Computed values

* supported Au_6 cluster on bare GaN(101̄0), most stable 3D or vertical isomer: r2SCAN+rVV10 minimum Au–Au distance within the cluster 2.54 Å, shortest interatomic distance to N in the surface 2.07 Å, total Bader charge of the cluster -0.37 e, ms of the cluster (Hirshfeld, net) 0.0 μB, adhesion energy of the cluster to the support, without cluster relaxation energy (positive = attractive) 7.88 eV
* adlayer of dmbd on Ru/Si-terminated CsCl-type RuSi(110), 0.97 nm² cell, dmbd: 2,3-dimethylbutadiene: RPBE//rev-vdW-DF2 (remark: not checked against measurements) adsorption energy per adsorbate averaged over the adlayer, 1.0 per square nanometre, negative if bound 0.10 eV, adsorption energy per adsorbate averaged over the adlayer, 2.1 per square nanometre, negative if bound 0.50 eV, adsorption energy per adsorbate averaged over the adlayer, 3.1 per square nanometre, negative if bound 0.94 eV
* amorphous phase of InGaZnO₄ (270 K/ps quench), O atom (bonded to 1 In, 1 Ga and 1 Zn; 3.43 Å from the defect) at an O vacancy (charge +2; the missing O was bonded to 1 In, 1 Ga and 1 Zn; nearest metals In at 2.6 Å, Zn at 2.7 Å, Zn at 2.8 Å, Ga at 2.9 Å and In at 3.1 Å): DFT-r2SCAN (remark: such values missed their lab check; a learned potential made the glass; includes a lasting rearrangement of the glass) C_Q (e²qQ/h) of ¹⁷O 4.95 MHz, asymmetry parameter η of the electric field gradient tensor 0.20
* isolated Sn atom on substrate-free 1H-WSe₂ single layer with a through-thickness Se divacancy, one Se atom missing from each face at the same lateral site: RPBE on r2SCAN+rVV10 geometries (remark: not checked against measurements) Eb for penetration through the sheet, from the landing site 3.29 eV
* alpha-Al2O3 in R-3c, C on O's site, charge -2, no free-carrier scattering, 1e20 defects/cm³, averaged over directions: r2SCAN + T-matrix and Boltzmann transport (remark: this method missed its lab check on dopants that give free carriers; the defect's scattering is probably a little low; the change in the bonds probably reaches beyond the atoms calculated) κL (300 K, defect IFC perturbation only) 33.9 W/(m·K)
* α-cristobalite SiO₂(101) with 4.9 single Si-OH groups per nm², reaction O-H* + Sn(NMe2)4 → O-Sn(NMe2)3* + HNMe2 (first ligand exchange), cell cross-section 1.63 nm² parallel to the surface: HSE06-D3(BJ)//r2SCAN+rVV10 (remark: not checked against measurements) adsorption energy before reaction (negative if bound) -1.42 eV, E_rxn (separated products vs. separated reactants) -1.54 eV, E_rxn with the gaseous product still adsorbed, relative to the separated reactants -2.04 eV, desorption energy of the gaseous product 0.50 eV
* ZrO₂ in the tetragonal P42/nmc structure with Al replacing 6.25% of the cations, charge-balanced by vacancies on 1.56% of the O sites, in-plane lattice fixed to the polar phase's (001) plane at -1% biaxial strain, most stable orientation of this phase, one Zr₃₀Al₂O₆₃ special quasirandom structure: DFT-r2SCAN (remark: not checked against measurements) average ion-clamped dielectric constant ε∞ 4.93
* decomposition of surface-bound OCHCHCO to surface-bound OCCHCO and hydrogen adatom on Co(0001): rev-vdW-DF2 (remark: not checked against measurements) ΔrE for separately adsorbed species -0.25 eV
* Ba–W pair (neutral atoms, isolated), collision treated classically, repulsive wall only, lowest state found, as a function of relative translational energy: scalar-relativistic LDA (remark: not checked against measurements) momentum transfer cross-section σmt at a collision energy of 100 eV 5.66 Å², momentum transfer cross-section σmt at a collision energy of 300 eV 3.73 Å², momentum transfer cross-section σmt at a collision energy of 1000 eV 2.16 Å², momentum transfer cross-section σmt at a collision energy of 3000 eV 1.22 Å²
* isolated slab with 8 metal-atom layers built from bulk ferroelectric Pca21 Hf₀.₅Zr₀.₅O₂ in the (010) orientation, polar direction c, Hf/Zr/Hf/Zr plane sequence, each surface loses 2 O per 27 Å² cell and gains 2 F per O lost: r2SCAN+rVV10 (remark: not checked against measurements) mean d(M–F_2c) at the surface 2.13 Å, average Bader charge of 2-fold coordinated surface F -0.74 e, mean d(M–O_4c) at the surface 2.20 Å, average Bader charge of 4-fold coordinated surface O -1.33 e
* AlH₂(N(CH₃)₂) on the Al/Ir-terminated IrAl(110) surface: detailed balance with unit sticking on r2SCAN+rVV10//rev-vdW-DF2 (remark: the same calculation in rev-vdW-DF2 missed its lab check on binding energies; a bond is so stretched that an adsorbate may be little more than its pieces) log10 of the thermal desorption rate constant k_des in s⁻¹ at 200 °C -28.0, log10 of the thermal desorption rate constant k_des in s⁻¹ at 300 °C -20.3, log10 of the thermal desorption rate constant k_des in s⁻¹ at 400 °C -14.9
* the gas-phase dissociative electron attachment e⁻ + MoCpBr → MoCp + Br⁻: B2GP-PLYP-D3(BJ)//ωB97X-D3(BJ) (remark: not checked against measurements) 0 K thermochemical threshold energy 1.68 eV
* the gas-phase dissociative electron attachment e⁻ + SiHCl2 → SiCl2 + H⁻: PBE0-D3(BJ)//ωB97X-D3(BJ) (remark: not checked against measurements) 0 K thermochemical threshold energy 1.48 eV
* Si(110), with one H on each top Si atom, reaction Si-H* + SiH3Cl → Si-SiH2Cl* + H2, 1.25 nm² cell: ωB97M-V//r2SCAN+rVV10 (remark: not checked against measurements) final-state energy with products adsorbed, relative to reactants at infinite separation -0.14 eV, reaction energy including product desorption, relative to the separated reactants -0.09 eV, desorption energy of the gaseous by-product 0.05 eV
* rutile GeO2 in P42/mnm, Si on O's site: DD-RSH-CAM shortest Si–O separation, defect charge +4 1.71 Å, silicon displacement from the lattice site in the +4 charge state 1.48 Å, shortest Si–O separation, defect charge +2 1.75 Å, silicon displacement from the lattice site in the +2 charge state 1.40 Å, shortest Si–O separation, defect charge 0 1.81 Å, silicon displacement from the lattice site in the 0 charge state 1.18 Å
* (La, Nb)-codoped t-ZrO₂ (P42/nmc) with dopants on 6.25% and 6.25% of cation sites, respectively, zero external stress, random alloy modelled by one Zr₂₈La₂Nb₂O₆₄ SQS: DFT-r2SCAN (remark: not checked against measurements) shortest axis of the pseudocubic unit cell 5.123 Å, intermediate-length cell edge in the pseudocubic setting 5.139 Å, pseudocubic long-axis length 5.256 Å